DFT results

crystal	case	functional	remark	EB(Mo 3d5/2) (EF = 0, calibrated to one experimental line) [eV]	Mo 3d5/2 relative binding energy (substrate line set to zero) [eV]
pristine molybdenum (110) substrate	surface Mo atom (bonded to 10 Mo, and to N of the adsorbate; 0.1 Å above the adsorbate-free surface's top heavy atom) beside the adsorbed product of the step NMe2* → MeN=CH2* + H* (earlier: NMe2 is adsorbed alone), coverage 0.89 per nm²	RPBE ΔSCF on r²SCAN+rVV10 geometries	its lab check passed, but had no case like this; the product may have lower forms	227.80	-0.10